{"compound": "reaction Al(CH3CH(CH2)CH3)(iPr-amd)* → Al(iPr-amd)* + CH3CH(CH2)CH3* on Al-terminated NiAl(100)", "system": "iPr-amd: N,N'-diisopropylacetamidinate", "method": "r²SCAN+rVV10//rev-vdW-DF2", "remark": "this method puts whole depositions too far uphill", "reaction energy with each species adsorbed separately [eV]": -0.07}